Simulation summary

[PBEsol ΔSCF on r2SCAN+rVV10 geometries] fluorinated monoclinic HfO2(-111), with 18.3 F per nm², surface F atom (bonded to Hf; 0.5 Å below the adsorbate-free surface's top heavy atom) beside intact adsorbed WF6, coverage 0.76 per nm² (remark: its lab check passed, but had no case like this; the surface is metastable, as it has a lower form; a bond of the surface opens): F 1s binding energy (referenced to the vacuum level of the adsorbate-free surface, calibrated to one measured line) = 691.10 eV